Crystal	Case	Theory	Remark	Log10 of the prefactor of the reaction from the adsorbed state in s⁻¹ (250 °C)	Log10 of the rate constant of the reaction from the adsorbed state in s⁻¹ (250 °C)
clean W(110) surface	reaction SiH3(NiPr2) → SiH3* + NiPr2* (SiH3(NiPr2) = (diisopropylamino)silane) at a full inhibitor layer of butanethiol (bound by BuSH → C4H9S* + ½ H2; 6.1 per nm²), less one molecule per cell,, in-plane cell area 1.48 nm², pressure of the gas 10 Pa	transition-state theory on r2SCAN+rVV10	not checked against measurements; from a constrained structure, not a true saddle; the reference layer relaxed to a lower form; with estimated vibrations	12.0	-25.4